Computed values

trigonal ZrTiS3Se [P3m1], +2% uniaxial strain along [11-20] by rev-vdW-DF2 -> density of states within about 0.2 eV of the Fermi level 0.197 states/eV per atom, energy relative to the unstrained cell 2.805 meV/atom, uniaxial stress, positive in tension 2.201 GPa
VCuO2 [P63/mmc], at 3 GPa by PBEsol -> density of states within about 0.2 eV of the Fermi level 0.656 states/eV per atom, spin polarisation near the Fermi level 83.35 %, largest spin moment on one atom 1.407 μB
Cr2PI [Pmn21], +1% uniaxial strain along [001] by LDA -> density of states within about 0.2 eV of the Fermi level 0.665 states/eV per atom, largest spin moment on one atom 3.417 μB
rhombohedral AgGaSeTe [R3m] by PBE+D3(BJ) -> density of states within about 0.2 eV of the Fermi level 0.682 states/eV per atom, mean Fermi velocity 4.629 10⁵ m/s
hexagonal tungsten rhenium telluride (WReTe4) [P-6m2] by r²SCAN -> density of states within about 0.2 eV of the Fermi level 0.301 states/eV per atom, spin polarisation near the Fermi level 78.06 %, largest spin moment on one atom 0.996 μB
tetragonal barium iron niobium oxide (Ba2FeNbO6) [P4/mmm] by PBEsol (remark: not the ground state) -> density of states within about 0.2 eV of the Fermi level 0.259 states/eV per atom, spin polarisation near the Fermi level -41.32 %, shear modulus (Hill average) 88.68 GPa, Young's modulus (Hill average) 219.3 GPa, elastic constant C11 309.5 GPa, elastic constant C12 92.15 GPa
orthorhombic Rh-Cu compound Rh3Cu [Pmmm] by r²SCAN -> density of states within about 0.2 eV of the Fermi level 1.280 states/eV per atom, mean Fermi velocity 2.883 10⁵ m/s
hexagonal Mg2MoN2Cl [P-6m2] by PBEsol -> density of states within about 0.2 eV of the Fermi level 0.437 states/eV per atom